Relaxed structures from a DFT study of N on As's site at the As core of the 30° Shockley partial in GaAs (F-43m)

They can include metastable forms and reference structures, such as a clean host or a free molecule. Learned potentials proposed many of the starting structures, and made any amorphous part.

The defect in the dipole's cell (As287Ga288N, charge -2), relaxed in r2SCAN:
576
Lattice="21.4436 -19.6645 0.9696 20.3312 19.6645 -0.8532 0 0 16.0337" pbc="T T T"
As 12.498 9.405 -0.362
Ga 28.773 10.321 -0.283
As 17.176 6.105 -0.186
As 24.164 6.144 -0.153
Ga 19.498 6.927 -0.152
Ga 26.473 6.981 -0.205
As 19.486 9.386 -0.164
As 26.465 9.443 -0.207
Ga 14.831 10.215 -0.235
Ga 21.805 10.207 -0.156
As 14.86 12.678 -0.206
Ga 17.212 3.64 -0.121
Ga 24.218 3.686 -0.1
As 21.818 12.663 -0.12
Ga 17.193 13.489 -0.131
Ga 24.134 13.488 -0.145
As 24.177 15.938 -0.07
As 17.262 15.945 -0.044
Ga 19.599 16.776 -0.017
As 12.714 -0.517 0.123
Ga 15.019 0.33 0.064
Ga 26.854 -2.856 0.234
Ga 12.575 -3.005 0.318
As 31.644 -3.583 0.393
Ga 31.625 -6.067 0.493
Ga 10.692 -5.776 0.483
N 10.682 -3.743 0.471
As 8.456 -6.885 0.604
Ga 6.165 -2.919 0.73
Ga 34.002 -2.804 0.861
As 6.303 -0.453 0.86
Ga 4.037 0.413 0.948
As 41.214 -0.425 1.107
Ga 38.931 0.414 1.165
As 4.251 2.87 1.204
As 34.16 -0.36 1.281
Ga 6.617 3.656 1.279
As 6.65 6.126 1.371
Ga 34.487 3.759 1.505
As 34.524 6.202 1.533
Ga 8.99 6.922 1.551
Ga 11.33 10.252 1.615
As 11.388 2.793 1.678
As 32.188 3.003 1.673
As 13.679 6.109 1.719
Ga 29.909 7.021 1.668
As 29.891 9.462 1.694
Ga 13.708 3.639 1.797
Ga 27.676 3.692 1.847
As 27.623 6.15 1.789
Ga 16.003 6.932 1.802
As 15.999 9.395 1.782
As 22.967 9.392 1.842
Ga 18.325 10.211 1.837
Ga 25.278 10.215 1.805
As 25.275 12.66 1.843
As 18.416 2.847 1.903
As 25.379 2.862 1.907
Ga 20.728 3.666 1.914
As 20.675 6.12 1.858
Ga 22.988 6.94 1.851
As 18.347 12.669 1.875
Ga 20.671 13.49 1.894
As 23.214 -0.419 2.042
As 30.04 -0.404 1.951
Ga 18.539 0.395 2.042
Ga 25.513 0.408 2.005
As 20.731 15.946 1.979
Ga 23.057 16.779 1.959
As 16.24 -0.422 2.078
Ga 11.538 0.355 2.086
As 18.733 -16.787 2.21
Ga 21.05 -15.961 2.178
As 13.989 -3.7 2.249
As 21.028 -3.686 2.184
Ga 9.718 -3.028 2.197
Ga 16.307 -2.869 2.167
Ga 23.342 -2.871 2.188
As 21.111 -13.504 2.253
Ga 16.499 -12.661 2.31
Ga 23.434 -12.688 2.264
As 16.501 -10.213 2.332
As 23.453 -10.23 2.29
Ga 18.81 -9.403 2.29
Ga 25.78 -9.42 2.333
As 18.784 -6.952 2.269
As 25.768 -6.96 2.305
Ga 14.133 -6.138 2.348
Ga 21.095 -6.138 2.254
As 28.049 -3.677 2.282
Ga 30.371 -2.818 2.318
Ga 11.848 -9.348 2.413
As 11.813 -6.882 2.413
Ga 28.093 -6.135 2.376
Ga 32.166 0.662 2.374
As 30.452 -10.26 2.481
As 32.795 -6.933 2.534
Ga 7.244 -6.177 2.622
As 7.364 -3.758 2.647
Ga 35.138 -6.148 2.757
As 35.195 -3.689 2.844
Ga 37.555 -2.888 2.939
As 2.871 -0.419 2.949
Ga 7.527 0.343 2.855
As 9.646 -0.74 3.04
Ga 0.581 0.415 3.019
As 37.785 -0.433 3.151
Ga 35.504 0.372 3.247
As 7.782 2.799 3.287
As 35.616 2.862 3.458
Ga 33.368 7.033 3.542
Ga 10.144 3.574 3.606
As 10.159 6.067 3.593
As 12.495 9.402 3.647
Ga 31.081 3.861 3.686
As 31.047 6.277 3.676
Ga 12.486 6.921 3.696
Ga 28.734 10.238 3.726
As 14.925 2.834 3.839
As 28.839 2.87 3.838
As 17.188 6.123 3.822
Ga 26.461 6.953 3.801
As 19.494 9.395 3.843
As 26.432 9.4 3.8
Ga 14.826 10.218 3.774
As 14.851 12.683 3.805
As 21.907 2.85 3.928
Ga 17.236 3.666 3.889
Ga 24.209 3.671 3.905
As 24.155 6.125 3.853
Ga 19.508 6.939 3.856
Ga 21.813 10.215 3.851
As 21.827 12.671 3.887
Ga 17.185 13.49 3.882
Ga 24.144 13.497 3.861
As 24.229 15.951 3.921
As 19.744 -0.419 4.045
Ga 22.041 0.398 4.031
Ga 28.909 0.388 3.974
As 17.245 15.948 3.977
Ga 19.58 16.777 3.997
As 12.807 -0.438 4.143
As 26.625 -0.418 4.051
Ga 15.089 0.38 4.095
As 22.195 -16.786 4.173
Ga 17.58 -15.961 4.231
Ga 24.533 -15.967 4.183
As 17.518 -3.686 4.177
As 24.524 -3.692 4.215
Ga 19.831 -2.871 4.163
Ga 26.842 -2.864 4.249
As 17.64 -13.502 4.297
As 24.592 -13.506 4.269
Ga 19.953 -12.684 4.264
Ga 26.929 -12.699 4.333
As 19.967 -10.227 4.29
Ga 15.34 -9.4 4.343
Ga 22.284 -9.412 4.289
As 15.316 -6.957 4.329
As 22.264 -6.957 4.267
Ga 17.615 -6.134 4.268
Ga 24.585 -6.147 4.292
Ga 12.923 -2.891 4.309
As 13.025 -10.187 4.399
As 26.954 -10.231 4.353
As 29.298 -6.933 4.408
As 10.661 -3.773 4.42
As 31.659 -3.58 4.399
Ga 29.288 -9.41 4.459
Ga 10.723 -6.188 4.508
Ga 31.63 -6.065 4.499
As 8.405 -6.994 4.605
Ga 6.235 -2.881 4.701
Ga 34.042 -2.841 4.855
As 6.315 -0.418 4.87
Ga 32.25 0.658 4.858
Ga 4.034 0.408 4.975
As 41.169 -0.421 5.121
Ga 38.878 0.416 5.199
As 4.242 2.87 5.215
As 34.371 -0.424 5.276
Ga 6.602 3.663 5.273
As 6.646 6.13 5.377
Ga 34.506 3.769 5.475
As 34.527 6.211 5.526
As 32.224 2.984 5.635
Ga 8.988 6.922 5.558
Ga 11.329 10.253 5.623
As 11.379 2.762 5.694
As 13.675 6.102 5.728
Ga 29.9 7.011 5.712
As 29.891 9.443 5.718
Ga 13.71 3.629 5.802
Ga 27.665 3.686 5.826
As 27.614 6.14 5.799
Ga 16.003 6.93 5.809
As 15.998 9.392 5.788
Ga 18.326 10.208 5.844
Ga 25.273 10.204 5.816
As 30.237 -0.346 5.945
As 18.436 2.855 5.909
As 25.369 2.856 5.916
Ga 20.742 3.671 5.923
As 20.681 6.124 5.866
Ga 22.992 6.938 5.857
As 22.963 9.39 5.852
As 18.349 12.665 5.88
As 25.27 12.651 5.852
Ga 20.672 13.488 5.899
Ga 23.067 16.777 5.95
Ga 18.606 0.404 6.045
Ga 25.475 0.402 6.04
As 20.74 15.943 5.975
As 16.332 -0.427 6.068
As 23.186 -0.424 6.063
As 18.718 -16.784 6.222
Ga 21.04 -15.959 6.189
As 21.016 -3.687 6.185
Ga 16.404 -2.879 6.206
Ga 23.331 -2.875 6.193
Ga 11.625 0.331 6.178
As 21.104 -13.501 6.263
Ga 16.502 -12.661 6.314
Ga 23.429 -12.683 6.272
As 16.499 -10.214 6.338
As 23.451 -10.224 6.299
Ga 18.808 -9.401 6.296
Ga 25.78 -9.412 6.345
As 25.774 -6.95 6.314
As 18.782 -6.95 6.276
Ga 14.166 -6.163 6.348
Ga 21.092 -6.138 6.262
As 14.12 -3.717 6.283
As 28.068 -3.657 6.287
Ga 30.396 -2.78 6.317
Ga 28.102 -6.121 6.383
As 30.451 -10.261 6.49
Ga 11.886 -9.46 6.451
As 11.887 -7.038 6.461
As 32.791 -6.932 6.545
Ga 9.558 -3.032 6.546
Ga 7.246 -6.207 6.629
As 7.249 -3.772 6.709
Ga 35.133 -6.146 6.776
As 35.18 -3.685 6.88
As 2.838 -0.42 6.946
Ga 37.535 -2.873 6.961
Ga 0.563 0.418 7.011
Ga 7.354 0.402 6.955
As 9.53 -0.644 7.22
As 37.701 -0.41 7.197
Ga 35.407 0.458 7.332
As 7.763 2.832 7.299
As 35.592 2.921 7.48
Ga 10.156 3.576 7.622
As 10.157 6.067 7.6
Ga 33.377 6.981 7.568
Ga 31.08 3.732 7.676
As 31.068 6.181 7.679
Ga 12.487 6.924 7.703
As 12.495 9.403 7.654
Ga 28.729 10.235 7.734
As 14.944 2.843 7.842
As 28.807 2.886 7.839
As 17.194 6.129 7.829
Ga 26.457 6.944 7.812
As 26.431 9.393 7.81
Ga 14.83 10.214 7.782
As 14.859 12.677 7.811
Ga 28.99 0.442 7.911
As 21.912 2.852 7.941
Ga 17.253 3.674 7.892
Ga 24.214 3.674 7.917
As 24.151 6.125 7.864
Ga 19.512 6.941 7.863
As 19.492 9.396 7.853
Ga 21.809 10.212 7.861
As 21.818 12.666 7.898
Ga 17.192 13.489 7.886
Ga 24.133 13.484 7.871
As 24.168 15.935 7.948
As 26.689 -0.409 8.031
As 17.265 15.945 7.973
Ga 19.605 16.775 8.004
As 12.957 -0.464 8.114
As 19.747 -0.419 8.076
Ga 15.203 0.399 8.058
Ga 22.036 0.399 8.059
As 22.191 -16.784 8.18
Ga 17.577 -15.952 8.248
Ga 24.526 -15.959 8.191
As 17.566 -3.693 8.221
As 24.522 -3.685 8.223
Ga 19.863 -2.871 8.19
As 17.634 -13.494 8.311
As 24.588 -13.501 8.275
Ga 19.948 -12.679 8.276
Ga 26.927 -12.703 8.344
As 19.962 -10.221 8.301
Ga 22.281 -9.408 8.299
As 15.325 -6.969 8.347
As 22.264 -6.951 8.277
Ga 17.625 -6.143 8.287
Ga 24.586 -6.141 8.301
Ga 12.983 -2.922 8.298
Ga 26.845 -2.858 8.25
As 13.042 -10.247 8.446
As 26.953 -10.235 8.362
Ga 15.343 -9.415 8.359
As 29.294 -6.934 8.417
As 31.642 -3.581 8.41
Ga 29.286 -9.412 8.467
Ga 10.739 -6.294 8.486
Ga 31.623 -6.065 8.51
As 10.752 -3.891 8.484
As 8.4 -7 8.617
Ga 6.139 -2.895 8.746
Ga 34.002 -2.801 8.878
As 6.163 -0.427 8.91
Ga 3.92 0.43 8.995
As 41.194 -0.424 9.122
Ga 38.916 0.415 9.181
As 4.227 2.878 9.228
As 34.163 -0.357 9.298
Ga 6.6 3.66 9.302
As 6.643 6.127 9.393
Ga 34.485 3.763 9.533
As 34.519 6.207 9.573
Ga 8.988 6.919 9.569
Ga 11.329 10.251 9.631
As 11.428 2.791 9.693
As 32.186 3.004 9.694
As 13.689 6.123 9.733
Ga 29.906 7.003 9.689
As 29.894 9.437 9.713
As 9.588 -0.649 9.798
Ga 13.739 3.66 9.808
As 27.619 6.137 9.808
Ga 16.014 6.942 9.819
As 16.003 9.401 9.8
Ga 25.277 10.211 9.823
As 18.433 2.856 9.921
As 25.376 2.857 9.927
Ga 20.74 3.672 9.933
Ga 27.673 3.682 9.867
As 20.68 6.125 9.876
Ga 22.992 6.941 9.869
As 22.966 9.393 9.86
Ga 18.329 10.215 9.856
As 18.348 12.672 9.892
As 25.279 12.659 9.858
Ga 20.671 13.491 9.914
As 30.039 -0.403 9.97
Ga 25.511 0.404 10.028
As 20.74 15.945 10.003
Ga 23.069 16.775 9.995
As 16.309 -0.423 10.099
As 23.211 -0.42 10.071
Ga 11.777 0.366 10.07
Ga 18.589 0.405 10.069
As 18.725 -16.785 10.228
Ga 21.042 -15.957 10.197
As 21.023 -3.684 10.217
Ga 16.407 -2.876 10.225
Ga 23.338 -2.872 10.212
As 21.105 -13.5 10.27
Ga 16.496 -12.662 10.335
Ga 23.428 -12.684 10.283
As 23.448 -10.226 10.307
Ga 18.807 -9.401 10.313
As 25.765 -6.959 10.323
As 18.784 -6.95 10.297
Ga 21.095 -6.137 10.277
As 14.124 -3.716 10.31
As 28.045 -3.676 10.298
Ga 30.368 -2.817 10.335
As 16.497 -10.214 10.361
Ga 25.777 -9.419 10.354
Ga 14.166 -6.162 10.358
Ga 28.09 -6.134 10.393
Ga 32.167 0.662 10.394
As 30.451 -10.263 10.497
Ga 11.887 -9.456 10.474
As 11.885 -7.033 10.487
Ga 9.596 -3.027 10.488
As 32.794 -6.933 10.55
Ga 7.255 -6.188 10.646
As 7.276 -3.748 10.709
Ga 35.137 -6.148 10.773
Ga 7.507 0.359 10.845
As 35.195 -3.689 10.86
Ga 37.555 -2.888 10.956
As 2.806 -0.424 10.987
Ga 0.534 0.418 11.047
As 37.785 -0.434 11.173
Ga 35.504 0.371 11.268
As 7.811 2.799 11.293
As 35.615 2.861 11.481
Ga 10.182 3.571 11.63
As 10.166 6.064 11.604
Ga 33.368 7.036 11.6
Ga 31.082 3.862 11.71
As 31.047 6.278 11.703
Ga 12.491 6.924 11.712
As 12.496 9.404 11.663
Ga 28.737 10.242 11.734
As 17.192 6.127 11.839
Ga 26.462 6.955 11.818
As 26.435 9.403 11.816
Ga 14.828 10.219 11.792
As 14.851 12.684 11.822
As 14.931 2.845 11.854
As 28.839 2.871 11.86
Ga 17.244 3.67 11.904
Ga 24.209 3.672 11.925
As 24.156 6.126 11.872
Ga 19.511 6.941 11.873
As 19.497 9.398 11.862
Ga 21.816 10.218 11.87
As 21.832 12.674 11.905
Ga 17.186 13.49 11.9
Ga 24.149 13.504 11.879
Ga 28.91 0.388 11.996
As 21.907 2.852 11.951
As 17.246 15.947 11.993
As 24.25 15.956 11.969
Ga 19.581 16.776 12.017
As 12.828 -0.448 12.144
As 19.739 -0.418 12.092
As 26.626 -0.418 12.073
Ga 15.099 0.392 12.064
Ga 22.038 0.399 12.064
As 22.186 -16.784 12.192
Ga 24.524 -15.959 12.21
As 24.524 -3.692 12.237
Ga 19.838 -2.87 12.213
Ga 17.579 -15.96 12.252
As 17.639 -13.502 12.32
As 24.588 -13.501 12.288
Ga 19.952 -12.683 12.285
As 19.966 -10.226 12.311
Ga 22.283 -9.412 12.31
As 22.264 -6.956 12.289
Ga 17.617 -6.132 12.302
Ga 24.584 -6.146 12.313
As 17.527 -3.683 12.262
Ga 12.938 -2.911 12.301
Ga 26.842 -2.864 12.269
Ga 26.929 -12.705 12.361
As 26.954 -10.236 12.371
Ga 15.338 -9.394 12.377
As 15.316 -6.95 12.367
As 29.298 -6.934 12.423
As 31.658 -3.581 12.414
As 13.026 -10.184 12.496
Ga 29.287 -9.412 12.475
Ga 10.727 -6.183 12.479
Ga 31.629 -6.066 12.516
As 8.409 -6.988 12.627
As 10.681 -3.764 12.566
Ga 6.26 -2.858 12.786
Ga 34.042 -2.843 12.871
As 6.33 -0.4 12.891
Ga 32.251 0.657 12.878
Ga 4.04 0.405 12.958
As 41.162 -0.423 13.158
Ga 38.874 0.414 13.227
As 4.249 2.864 13.227
As 34.372 -0.427 13.296
Ga 6.623 3.626 13.305
As 6.655 6.106 13.394
Ga 34.508 3.764 13.503
As 34.533 6.206 13.565
Ga 8.991 6.918 13.572
Ga 11.329 10.252 13.64
As 11.395 2.773 13.711
As 32.226 2.983 13.656
As 13.68 6.108 13.745
Ga 29.904 7.034 13.733
As 29.89 9.473 13.738
Ga 13.707 3.637 13.821
Ga 27.668 3.698 13.846
As 27.62 6.156 13.818
Ga 16.004 6.931 13.827
As 16.001 9.394 13.806
Ga 25.279 10.212 13.834
As 18.419 2.849 13.932
As 25.373 2.863 13.935
Ga 20.732 3.666 13.944
As 20.677 6.121 13.885
Ga 22.99 6.94 13.876
As 22.968 9.391 13.87
Ga 18.327 10.208 13.862
As 18.351 12.666 13.897
As 25.273 12.657 13.868
Ga 20.674 13.49 13.917
As 9.478 -0.784 13.966
As 30.239 -0.347 13.964
As 20.74 15.944 13.995
Ga 23.067 16.779 13.974
As 16.243 -0.422 14.105
As 23.189 -0.421 14.089
Ga 11.577 0.329 14.122
Ga 18.544 0.397 14.074
Ga 25.477 0.408 14.062
As 18.719 -16.786 14.241
Ga 21.04 -15.96 14.21
As 21.025 -3.687 14.222
Ga 23.338 -2.872 14.22
As 21.106 -13.502 14.281
Ga 16.504 -12.657 14.338
Ga 23.43 -12.684 14.294
As 23.454 -10.225 14.317
Ga 18.811 -9.401 14.32
As 18.783 -6.95 14.304
As 25.776 -6.951 14.331
Ga 21.093 -6.139 14.286
As 28.072 -3.658 14.304
Ga 16.319 -2.869 14.263
Ga 30.399 -2.781 14.334
As 16.502 -10.21 14.366
Ga 25.782 -9.413 14.362
Ga 14.135 -6.123 14.362
Ga 28.104 -6.122 14.4
As 14 -3.684 14.373
As 30.452 -10.264 14.504
Ga 11.85 -9.34 14.516
As 11.82 -6.873 14.543
As 32.791 -6.933 14.561
Ga 7.243 -6.187 14.657
Ga 35.132 -6.147 14.793
As 7.351 -3.766 14.773
Ga 9.717 -3.031 14.847
As 35.179 -3.686 14.896
Ga 37.534 -2.876 14.977
As 2.876 -0.42 14.96
Ga 7.6 0.337 14.966
Ga 0.594 0.415 15.033
As 37.703 -0.415 15.223
As 7.802 2.801 15.326
Ga 35.41 0.45 15.353
As 35.599 2.909 15.498
Ga 10.159 3.591 15.635
As 10.163 6.078 15.613
Ga 33.368 7.013 15.584
Ga 31.082 3.741 15.692
As 31.068 6.193 15.695
Ga 12.49 6.927 15.72
Ga 28.995 0.446 15.927
As 14.892 2.799 15.864
As 28.811 2.892 15.855
As 26.695 -0.407 16.047
As 21.912 2.858 15.959
As 19.721 -0.416 16.091
Ga 22.02 0.403 16.073
As 22.202 -16.786 16.195
Ga 24.539 -15.966 16.207
As 17.534 -3.687 16.24
As 24.534 -3.685 16.24
Ga 19.84 -2.867 16.208
Ga 17.581 -15.956 16.265
As 17.64 -13.498 16.328
As 24.595 -13.507 16.292
Ga 19.954 -12.682 16.294
As 19.97 -10.225 16.318
Ga 22.287 -9.41 16.317
As 22.27 -6.955 16.294
Ga 17.605 -6.139 16.304
Ga 24.591 -6.141 16.318
Ga 26.936 -12.71 16.357
As 26.956 -10.239 16.376
Ga 15.337 -9.39 16.376
As 15.299 -6.944 16.364
As 29.296 -6.937 16.433
As 13.029 -10.201 16.464
Ga 29.288 -9.414 16.482
